DFT results

Within r2SCAN+rVV10, the strontium thallium antimonide SrTlSb (No. 62) is found to have a magnetic moment of 0.00 μB per atom.

Within PBE, intermetallic LaMg3NiIn (No. 63) is found to have a magnetic moment of 0.00 μB per atom.

Within r2SCAN, the molybdenum oxide MoO3 (No. 40) is found to have a magnetic moment of 0.00 μB per atom.

Within r2SCAN+rVV10, the barium nitride Ba4N7 (No. 2) is found to have a magnetic moment of 0.00 μB per atom.